Computed values

The reaction Ru(tmm)(CO)3 → Ru(tmm)(CO)2* + CO* (Ru(tmm)(CO)3 = tricarbonyl(trimethylenemethane)ruthenium) at a full inhibitor layer of p-toluidine (bound by toluidine → C7H8N* + ½ H2; 5.6 per nm²), less one molecule per cell, on bare (100) face of TiN (1.78 nm² cell) was studied in optB88-vdW//r²SCAN+rVV10 (remark: not checked against measurements; from a constrained structure, not a true saddle; its electronic state is in doubt), where its activation barrier relative to the adsorbed state equals 5.02 eV.
The reaction C7H8N* + H* → toluidine at a full inhibitor layer of p-toluidine (bound by toluidine + OH* → C7H8N* + H2O; 4.2 per nm²) on amorphous HfO2 with 6.7 OH per nm² (1.19 nm² cell) was studied in optB88-vdW//r²SCAN+rVV10 (remark: r2SCAN+rVV10 missed its lab check on layers' densities and losses; one patch of a glass that a learned potential made), where its activation energy equals 0.64 eV, its reaction energy to the adsorbed products equals 0.27 eV, its energy of reaction to the separated products equals 1.59 eV and its desorption energy E_des of the gas-phase product equals 1.32 eV.